Calculated properties

- silver diphosphide [P2₁/c], -1% equibiaxial strain in (001): PBEsol+D3 reciprocal of the direction-averaged inverse hole effective mass 0.302 m0
- TaVO₅ [P2₁/m], +2.4% equibiaxial strain in (001): DFT (r2SCAN) reciprocal of the direction-averaged inverse hole effective mass 2.312 m0
- Rb₂ScAgCl₆ [P4/mmm], +3% uniaxial strain parallel to [110]: DFT (PBE) reciprocal of the direction-averaged inverse hole effective mass 0.828 m0
- In2PI [R3m], on the lattice of In2PBr: PBE+D3(BJ) reciprocal of the direction-averaged inverse hole effective mass 0.406 m0
- Cd₂ZnS₃ [I-4m2], +3% uniaxial strain parallel to [100]: DFT (PBEsol) reciprocal of the direction-averaged inverse hole effective mass 0.316 m0, elastic strain energy 3.546 meV atom⁻¹, uniaxial stress (tension positive) 1.755 GPa
- carbon dioxide [P6₃/mmc]: DFT (PBEsol) (remark: doubtful) reciprocal of the direction-averaged inverse hole effective mass 1.117 m0
- Mg₂Ge₂N₃Cl₃ [R3], +2.4% equibiaxial strain in (10-10): DFT-LDA (remark: doubtful) reciprocal of the direction-averaged inverse hole effective mass 0.823 m0
- K₂NaCl₃ [I4/mmm], -3% equibiaxial strain in (001): vdW-DF-cx reciprocal of the direction-averaged inverse hole effective mass 1.721 m0, elastic strain energy 9.155 meV atom⁻¹, half-trace of the in-plane stress tensor (compression negative) -1.862 GPa